{"formula": "Co(CH3)Cl on the mixed aluminum/cobalt-terminated CoAl (110) surface", "xc": "rev-vdW-DF2", "shortest Co-Al distance (adsorbate Co, surface Al) [Å]": 2.29, "shortest cobalt-cobalt bond from adsorbate to surface [Å]": 2.47, "shortest C-Co distance (adsorbate C, surface Co) [Å]": 2.07, "shortest Cl-Co distance (adsorbate Cl, surface Co) [Å]": 2.28, "intra-adsorbate Co–C bond length [Å]": 2.02, "intra-adsorbate Co–H bond length [Å]": 1.66}